DFT results

crystal; case; functional; remark; elastic modulus C44 [GPa]; elastic modulus C55 [GPa]; elastic modulus C66 [GPa]
Al-substituted polar orthorhombic HfO2 with Al on 12.5% of cation sites and 3.12% of the O sites vacant to compensate it; zero stress, single Hf28Al4O62 SQS, single domain, axis 1 ∥ long axis, axis 3 ∥ P (fluorite reference); DFT-PBEsol; "not checked against measurements; a more distorted form of the stress-free polar phase is lower"; 78; 44; 95
Mg-substituted polar orthorhombic Hf0.5Zr0.5O2 with Mg on 3.12% of cation sites and 1.56% of the O sites vacant to compensate it; biaxially strained (-1%) (001) film, one Zr16Hf15MgO63 special quasi-random supercell, monodomain state, direction 1 the long axis and direction 3 the polar axis, with P measured from fluorite; r²SCAN+rVV10; not checked against measurements; 88; 91; 131
lanthanum- and cerium-doped Pca2_1 ZrO2 with the two dopants on 6.25% and 3.12% of the cation sites respectively and 1.56% of the O sites vacant for charge compensation; zero stress, single Zr29La2CeO63 SQS, single domain, axis 1 ∥ long axis, axis 3 ∥ P (fluorite reference); DFT (LDA); not checked against measurements; 78; 74; 105
ZrO2:Ce (Pca2₁, Ce on 18.8% of cation sites); zero stress, single Zr26Ce6O64 SQS, single domain, axis 1 ∥ long axis, axis 3 ∥ P (fluorite reference); DFT-PBEsol; not checked against measurements; 71; 65; 94
polar orthorhombic (Pca21) HfO2 with In on 3.12% of the cation sites and Nb on 3.12% of the cation sites; zero stress, single Hf30InNbO64 SQS, single domain, axis 1 ∥ long axis, axis 3 ∥ P (fluorite reference); DFT (LDA); not checked against measurements; 95; 99; 141
Ca-substituted polar orthorhombic Hf0.5Zr0.5O2 with Ca on 6.25% of cation sites and 3.12% of the O sites vacant to compensate it; biaxially strained (-2%) (001) film, one Hf15Zr15Ca2O62 special quasi-random supercell, monodomain state, direction 1 the long axis and direction 3 the polar axis, with P measured from fluorite; DFT-PBEsol; not checked against measurements; 81; 79; 115
ZrO2, polar orthorhombic phase (Pca21); biaxially strained (0%) (111) film, monodomain state, direction 1 the long axis and direction 3 the polar axis, with P measured from fluorite; DFT (LDA); not checked against measurements; 87; 94; 131
Sr-substituted polar orthorhombic ZrO2 with Sr on 3.12% of cation sites and 1.56% of the O sites vacant to compensate it; biaxially strained (+2%) (111) film, one Zr31SrO63 special quasi-random supercell, monodomain state, direction 1 the long axis and direction 3 the polar axis, with P measured from fluorite; DFT-PBEsol; not checked against measurements; 71; 58; 89